formula & space group & case & functional & result & measured \\
\hline
21R-SiC & R3m & +4.5% axial strain along [0001] at fixed cross-section & DFT-PBEsol & reciprocal of the direction-averaged inverse hole effective mass 0.670 m₀; E(ε) − E(0) 33.15 meV per atom; applied uniaxial stress (σ > 0 for tension) 22.00 GPa & unstrained SiC (4H, P63mc): hole mass = 1 m_e (300 K) \\
orthorhombic NbTiMoN$_{3}$ & Amm2 & +1.6% isotropic strain within the (001) plane & DFT-PBEsol & near-Fermi-level density of states (DOS, window half-width ≈ 0.2 eV) 0.112 states/eV per atom; E(ε) − E(0) 11.68 meV per atom; mean in-plane stress (negative in compression) 11.91 GPa & - \\
rhombohedral ordered Sn$_{0.25}$Ge$_{0.75}$Te & R$\bar{3}$m & +0.8% isotropic strain within the (10$\bar{1}$0) plane & PET-OMat-S (machine-learned potential) & E(ε) − E(0) 0.932 meV per atom; mean in-plane stress (negative in compression) 0.604 GPa & - \\
wurtzite AlN & P6$_{3}$mc & +0.8% axial strain in the [0001] direction & GW (G0W0@PBE) & theoretical band-gap energy 5.54 eV & unstrained AlN (P63mc): band gap = 6.02 eV \\